With transition-state theory with Eckart tunneling on ωB97M-V//ωB97X-D3(BJ), we obtain for the gas-phase ligand exchange MoHCp(CO)3 + AlH3 → MoH2(CO)3 + AlH2Cp (remark: not checked against measurements; in ωB97M-V at 300 °C it's limited by the products' separation, so only an upper bound; a species has a lower, rearranged form) a log10 P_rxn (per collision, T = 100 °C, high-pressure limit) of -32.3, a log10 P_rxn (per collision, T = 200 °C, high-pressure limit) of -24.9, a log10 P_rxn (per collision, T = 300 °C, high-pressure limit) of -20.1 and a log10 P_rxn (per collision, T = 400 °C, high-pressure limit) of -16.8.
With rev-vdW-DF2//r2SCAN+rVV10, we obtain for a rearranged form of α-cristobalite SiO2(101) with NH2, after replacing 2.5 NH2 per nm² by Cl (1.63 nm² cell) (remark: the surface is metastable, as it has a lower form) a vacuum level shift relative to the unmodified surface, referenced to the electrostatic potential deep in the slab of 1.21 eV.
With transition-state theory on optB88-vdW//r2SCAN+rVV10, we obtain for the reaction HfCl4 → HfCl3* + Cl* at a full inhibitor layer of trimethoxy(propyl)silane (bound by Si(nPr)(OMe)3 → SiC6H15O3* + ½ H2; 1.9 per nm²), less one molecule per cell, on clean Ru(0001) surface (1.57 nm² cell, gas at 10 Pa) (remark: not checked against measurements; with estimated vibrations) an Arrhenius parameter Ea for the rate constant from the adsorbed state at 250 °C of 0.38 eV, a base-10 logarithm of the unimolecular rate constant from the adsorbed state in s⁻¹ at 250 °C of 9.5, a log10 of the back-reaction rate constant in s⁻¹ at 250 °C of 12.2 and a log10 of the forward rate per site in s⁻¹ at 250 °C, ignoring the reverse reaction of 4.1.
With HSE06 hybrid DFT, we obtain for Al_Ge in zinc-blende GeSi in #216 (ordered model, charge -1) an interatomic separation r(Al-Si) for the 4 Si atoms closest to Al of 2.41 angstrom and a radial force constant kr between Al and each of its 4 nearest Si neighbours of 7.7 eV/Å².
With PBE0-D3(BJ), we obtain for gaseous [InMe2(NEt2)]2 a permanent dipole moment of 0.08 D, an ε_HOMO of -6.30 eV, a calculated HOMO/LUMO gap, ΔEH-L of 5.89 eV, a zero point energy of 1107.4 kJ/mol, a S°_298 of 739 J/(mol K) and a harmonic wavenumber of the most intense infrared absorption of 713 1/cm.
Calculations on the Σ9(221)[1-10] symmetric tilt GB in fcc Au with r2SCAN meta-GGA yield a shortest Au–Au interatomic distance of 2.75 angstrom.
With r2SCAN meta-GGA, we obtain for the •Si≡C3 defect near the SiO₂/4H-SiC(11-20) interface (0.8 Å into the 4H-SiC from interface 2, total charge +1, reaction: Si-H + H in a bond of the channel → bare Si + H2) (remark: one path at one site in one model; an end point may not be fully relaxed; the same calculation in HSE06 missed its lab check) an energy of the final state relative to the neutral dangling bond alone, H2 in the gas and a hole at the valence edge of 4H-SiC of -0.76 eV.
With rev-vdW-DF2, we obtain for subsurface carbon occupying an interstitial position in Si-terminated NiSi₂(111) (2.0 C atoms/nm², most stable site up to 2.58 Å deep) a vertical position of C above the clean surface's outermost atoms of -0.30 angstrom, a shortest C–Si distance of 1.80 angstrom, a shortest C–Ni distance of 1.94 angstrom and a Bader charge on C of -1.63 e.
With r2SCAN meta-GGA, we obtain for polar Pca2₁ Hf₀.₅Zr₀.₅O₂ containing Mg on 6.25% of cation sites together with compensating O-site vacancies on 3.12% of O sites ((001) film at +2% biaxial strain, one quasi-random Hf15Zr15Mg2O62 cell, single domain, axis 1 the long one and 3 along the polarization as counted from fluorite) (remark: not checked against measurements) a second-order elastic constant C11 of 230 GPa, a second-order elastic constant C22 of 345 GPa, a second-order elastic constant C33 of 358 GPa, a second-order elastic constant C23 of 109 GPa, a second-order elastic constant C13 of 68 GPa and a second-order elastic constant C12 of 66 GPa.
Calculations on GaMe3 adsorbed on bare β-Ga2O3(010) (coverage 0.73 per nm², intact) with RPBE-D3//r2SCAN+rVV10 (remark: not checked against measurements; the surface is metastable, as it has a lower form; at best metastable, as a reacted form is lower in r2SCAN+rVV10) yield an E_ads (negative for stable adsorption) of -0.87 eV.
With HSE06 hybrid DFT, we obtain for Fe on Si's site in Si2N2O in Cmc21 (charge +1, spin 3/2, about C1 symmetry, nucleus: Si with 1 O at 1.61 Å and 3 N at 1.71 to 1.75 Å, 3.04 Å from the atom with the most spin) (remark: the ground state is unsure; the isotropic part lacks core polarization) an isotropic hyperfine interaction with the ²⁹Si nucleus of -7.95 MHz and a ²⁹Si anisotropic HFCC A_aniso (A∥ = A_iso + 2A_aniso) of -0.91 MHz.
Calculations on a V_O defect in the Pt(111)–m-HfO₂(010)–Pt(111) sandwich (2.1 Å from the electrode's outer plane at interface 2, at a site bonded to 3 Hf + 1 Pt, 9.4×10¹³ per cm²) with r2SCAN meta-GGA (remark: one site in one model; not checked against measurements) yield an E^f at EF of the metal electrode, vs. O₂ molecules of 2.75 eV, an E_scav(O), this site → interstitial in the electrode interior (negative = exothermic) of 3.84 eV and an energy cost of taking O from this site to the nearer interface (negative = energy gain) of 0.02 eV.
With HSE06 hybrid DFT, we obtain for N on As's site in free-standing monolayer arsenene (buckled honeycomb) (remark: such sites, shapes and spins missed their lab check) a total spin magnetization for charge state -1 of 1 Bohr magnetons, a nearest-neighbour N–As distance in charge state -1 of 1.96 angstrom and a N Bader charge, charge state -1 of -1.34 e.
With scalar-relativistic MP2, we obtain for an isolated pair of neutral Zn and Ga atoms (lowest electronic state found, relative to the separate atoms) (remark: not checked against measurements; less sure, as one determinant describes the pair poorly) an energy relative to the separated atoms at R = 0.9 Å of 171.1 eV.
Calculations on an isolated pair of neutral Cu and La atoms (lowest electronic state found, relative to the separate atoms) with scalar-relativistic LDA (remark: not checked against measurements) yield an energy relative to the separated atoms at R = 0.7 Å of 725.1 eV, an energy relative to the separated atoms at R = 0.8 Å of 425.7 eV, an energy relative to the separated atoms at R = 0.9 Å of 249.7 eV, an energy relative to the separated atoms at R = 1 Å of 149.2 eV, an energy relative to the separated atoms at R = 1.1 Å of 91.21 eV and an energy relative to the separated atoms at R = 1.2 Å of 56.59 eV.
Calculations on the fcc copper (111) junction containing 7.5 hydrogen atoms per square nanometre at the interface (listed from the bottom up, close-packed rows parallel, the two leads aligned) with r2SCAN meta-GGA (remark: this method missed its lab check; an idealized interface) yield a work of separation for the easiest cleavage plane of 2.20 J/m2.
With r2SCAN+rVV10, we obtain for O/monolayer WS₂ (freestanding) (coverage 0.72 per nm²) a surface deformation energy of 0.08 eV, an interaction energy of the strained adsorbate and surface in the distortion/interaction analysis of -3.33 eV, an E_ads,nl (nonlocal dispersion part of the adsorption energy) of -0.08 eV, a ΔZPE_ads of 0.08 eV and a highest harmonic wavenumber of the adsorbate of 1154 1/cm.
Calculations on the F_O–F_O pair in monoclinic HfO₂ in #14 (charge 0, on the O site with 3 Hf at 2.04 to 2.14 Å, atom: Hf with 5 O at 2.04 to 2.36 Å and 2 F at 2.20 to 2.58 Å, 1.9 Å from the defect) with HSE06 ΔSCF on r2SCAN geometries (remark: such values missed their lab check, which had only other elements; the frozen core may make Hf's shifts 10 to 20% too large) yield a Hf 4f binding energy shift with respect to the pristine bulk of -0.30 eV.
With r2SCAN meta-GGA, we obtain for Mn_Ge in diamond-cubic Ge (in its lowest form at each charge) an E(0/−) - E_VBM of 0.12 eV, a pressure coefficient of ε(0/-1) − EV of 7 meV/GPa and a shift per unit pressure of the (0/-1) trap depth measured from the conduction band edge, EC − ET of 39 meV/GPa. Measurements on Ge (Fd-3m) find a defect level above the valence band of 0.42 eV (for Mn, acceptor, one of two levels).
Calculations on polar Pca2₁ HfO₂ containing Sc on 18.8% of cation sites together with compensating O-site vacancies on 4.69% of O sites (stress-free, one quasi-random Hf26Sc6O61 cell) with r2SCAN meta-GGA (remark: not checked against measurements; the polar phase is strongly distorted; a more distorted form of the stress-free polar phase is lower) yield an isotropic aggregate bulk modulus, (KV + KR)/2 of 199 GPa and a Hill shear modulus, GH of 86 GPa.
With a collision-limit estimate on ωB97M(2)//PBE0-D3(BJ) with Lindemann falloff, we obtain for the gas-phase reaction Al(N(CH3)2)2F → Al(N(CH3)2)(CH3N)F + CH3 (remark: not checked against measurements) an upper bound on the rate constant as log10(k/s⁻¹), 300 °C, 100 Pa N₂ of -14.1.
With transition-state theory on rev-vdW-DF2//r2SCAN+rVV10 (no better than guessing on published processes), we obtain for the initial uptake of HfCl4 after the inhibitor butanethiol (100 Pa; a full layer wherever it stays) on bare TiN(100) versus amorphous SiO2 with 4.1 OH per nm² (precursor at 10 Pa) (remark: this method missed its lab check on sticking probabilities; first steps on ideal surfaces, not a film's selectivity; one patch of a glass that a learned potential made; the slab has a lower form; this approach missed its lab check on selectivity; uptake on TiN(100) is rough) a log₁₀(r(TiN(100))/r(SiO₂)), T = 150 °C of -34.4, a log₁₀(r(TiN(100))/r(SiO₂)), T = 250 °C of -28.4 and a log₁₀(r(TiN(100))/r(SiO₂)), T = 350 °C of -24.6.
With HSE06 + Boltzmann transport with a constant mean free path, we obtain for LaTiGe₃ in #194 (r2SCAN structure) (remark: the same calculation in r2SCAN missed its lab check) an apparent carrier concentration from the magnitude of the mean Hall coefficient at 295 K of 1.00 ×10²² cm⁻³ and a carrier Hall mobility normalised to a mean free path of 1 nm at 295 K of 2.01 cm²/(V s).
With r2SCAN ΔSCF, we obtain for an O atom (neighbours Ga at 1.83 Å (which has 4 O), Zn at 1.95 Å (4 O), Zn at 2.04 Å (4 O), Zn at 2.10 Å (5 O)) in gallium zinc oxide (amorphous, 1 Ga per 5 Zn) (defect-free, quenched sample 2) (remark: not checked against measurements; a learned potential made the glass) an O 1s core-level binding energy shift relative to the O average in the defect-free film of 0.12 eV.